HSE06 run on bixbyite In₂O₃, defect pair of substitutional Mg on the In site and substitutional F on the O site, global-minimum configuration found for each charge state (remark: the supercell may bias an open shell's anisotropy; not checked against measurements) finished: transition level above the valence band top at a hydrostatic volume change of -1.5% (+1/0) = 0.325 eV, transition level above the valence band top at a hydrostatic volume change of +1.5% (+1/0) = 0.378 eV, transition level above the valence band top at -2% biaxial strain in the (001) plane in the most favourable orientation (+1/0) = 0.358 eV, transition level above the valence band top at +2% biaxial strain in the (001) plane in the most favourable orientation (+1/0) = 0.378 eV, transition level above the valence band top at -1% strain under uniaxial stress along [110] in the most favourable orientation (+1/0) = 0.344 eV, transition level above the valence band top at +1% strain under uniaxial stress along [110] in the most favourable orientation (+1/0) = 0.355 eV
transition-state theory on r2SCAN+rVV10 run on Co adatom on single-layer 1T-HfS₂ (remark: this method missed its lab check on barriers; may depend on the cell and k-mesh; assumes that the spin changes freely along the path) finished: rate per path of hopping in the easiest direction (25 °C) = 0.023 s⁻¹, rate per path of hopping in the easiest direction (100 °C) = 18 s⁻¹, rate per path of hopping in the easiest direction (250 °C) = 35000 s⁻¹, rate per path of hopping in the easiest direction (400 °C) = 2.3e+06 s⁻¹
ωB97X-D3(BJ) run on gaseous Al(NMe3)⁺, singlet, cation of: (trimethylamine)aluminium finished: Hirshfeld charge on the Al atom = 0.51 e, Hirshfeld charge on the trimethylamine ligand = 0.49 e
transition-state theory on optB88-vdW//r2SCAN+rVV10 run on clean (110) surface of molybdenum, reaction [C4H7O]* + MoCl5 → Cl* + [C4H7O]MoCl4* at a full inhibitor layer of butanal (bound by butanal → C4H7O* + ½ H2; 5.9 per nm²), less one molecule per cell,, 1.54 nm² slab cell, gas phase at 10 Pa (remark: not checked against measurements; each molecule is taken to wait as the bound ion; from a constrained structure, not a true saddle; the adsorbed precursor is ionized, so this holds only at about one per cell; the rate leaves out the wait in a deeper state, so may be far too fast; the top may be a constrained point on the way into the layer; with estimated vibrations) finished: log10 of the rate constant of the reaction from the adsorbed state in s⁻¹ (400 °C) = 9.5
PBE0-D3(BJ)//ωB97X-D3(BJ) run on the gas-phase dissociative ionization e⁻ + AsF2Cl → AsFCl⁺ + F + 2 e⁻ (remark: not checked against measurements) finished: thermochemical threshold energy at 0 K = 13.47 eV
PBEsol run on wurtzite Al₀.₆₇Sc₀.₃₃N doped with 16.7% Ga on the cation sites, (0001) film, εxx = εyy = +2%, single SQS cell (Al₂₄Sc₁₆Ga₈N₄₈) (remark: the same calculation in r2SCAN+rVV10 missed its lab check) finished: optical permittivity perpendicular to c = 5.67, optical permittivity along c = 6.03
HSE06 run on regular O site near the interface between amorphous InGaZnO₄ and amorphous HfO₂ on top of it, 2.0 Å into the amorphous InGaZnO4 from interface 2, total charge +1, reaction: O-H → H on another O, sought towards the channel's middle (remark: one path at one site in one model; may include a change elsewhere in the stack; more than one step, with one saddle converged; not checked against measurements) finished: forward barrier = 0.97 eV, reverse barrier = 1.47 eV
RPBE run on Mo at the (101̄2)[12̄10] symmetric tilt grain boundary of hcp Ru, one solute per 0.69 nm² of boundary area (remark: the same calculation in r2SCAN missed its lab check) finished: segregation energy from a substitutional site in bulk Ru (negative if bound) (most stable site) = -0.23 eV
PBEsol + SOC + Landauer transport run on (314̄3) twin-matrix interface in HCP rhenium (remark: the same calculation in r2SCAN missed its lab check) finished: specific resistance = 1.58 fΩ m², mean electron reflection probability = 60.4 %, Landauer conductance per area = 0.3826 ×10¹⁵ S/m²
LC-ωPBE-D3(BJ)/SMD//B3LYP-D4 run on Si–Cl bond cleavage in SiH₃-Cl by F⁻ in aqueous solution, extra explicit waters: 3, etchant: 1 M, mechanism: associative (remark: this method missed its lab check; no saddle was found, so a constrained structure stands in for it) finished: Gibbs energy of the second transition state relative to the separated reactants (Si-Cl breaks, 25 °C) = -1.9 kJ/mol
ωB97X-D3(BJ) run on gaseous PtF5⁺, triplet, cation of: platinum pentafluoride finished: shortest Pt-F distance (center to ligand) = 1.804 Å, longest Pt-F distance (center to ligand) = 1.839 Å, smallest F-Pt-F angle = 90 degrees, largest F-Pt-F angle = 178 degrees
transition-state theory on HSE06-D3(BJ)//r2SCAN+rVV10 run on a-Al₂O₃ (7.2 OH/nm²), reaction C3H9OSi* + H* → C3H10OSi at a full inhibitor layer of (diethylamino)trimethylsilane (bound by SiMe3(NEt2) + H* → SiC3H9* + C4H11N; 2.7 per nm²), A = 1.11 nm² per cell (remark: r2SCAN+rVV10 missed its lab check on layers' densities and losses; one patch of a glass that a learned potential made; the slab has a lower form) finished: log10 of the net rate per site in s⁻¹, ignoring competing reactions (150 °C) = 1.9, log10 of the net rate per site in s⁻¹, ignoring competing reactions (250 °C) = 5.1, log10 of the net rate per site in s⁻¹, ignoring competing reactions (350 °C) = 7.3, log10 of the net rate per site in s⁻¹, ignoring competing reactions (450 °C) = 8.8
ωB97M-V without VV10//ωB97X-D3(BJ) run on gaseous AuO, name: gold monoxide (remark: not checked against measurements) finished: mean static electronic polarizability = 5.32 Å³
PBEsol ΔSCF on r2SCAN+rVV10 geometries run on a-InGaZnO₄ (6.9 OH/nm²), Zr atom (bonded to 4 N, and to O of the surface) of intact adsorbed Zr(NMe2)4, surface coverage 0.86 nm⁻² (remark: not checked against measurements; one small patch, and a learned potential made the glass; the surface is metastable, as it has a lower form; at best metastable, as a reacted form is lower; less sure for a transition metal in a compound) finished: core-level Zr 3d5/2 binding-energy shift (relative to Zr bonded to 4 N in gaseous Zr(NMe2)4) = 0.15 eV
HSE06 ΔSCF on r2SCAN geometries run on amorphous indium gallium zinc oxide with an atomic ratio of In:Ga:Zn = 2:1:1, In atom (with a share of the trapped electrons; neighbours O at 2.19, 2.20, 2.23 and 2.25 Å; nearest metal In at 2.89 Å; 4.91 Å from the defect) at interstitial H (charge -1; as a hydroxyl; nearest metals Ga at 2.4 Å, Ga at 2.7 Å, In at 2.7 Å, Ga at 2.8 Å and Ga at 3.1 Å) (remark: not checked against measurements; a learned potential made the glass; the structure isn't a minimum in HSE06; it may ionize in a larger cell; metals trap two of the electrons, and in HSE06 such forms are almost never as stable as charge +1; without the cell's charged background, about 0.2 eV higher per unit of positive charge) finished: core-level In 3d binding-energy shift (relative to its element's mean in the defect-free film) = -0.52 eV
PBEsol run on interstitial N in a stack of monoclinic HfO2(010) between Mo(110) electrodes with 5.6 more O per nm², distance to the outermost electrode plane 1.2 Å, interface 1, sheet density 9.4×10¹³ cm⁻² (remark: one site in one model; includes another atom's leaving its site) finished: number of Bader electrons that the electrode gains from the defect = -1.21, Bader charge of the N atom = -1.41 e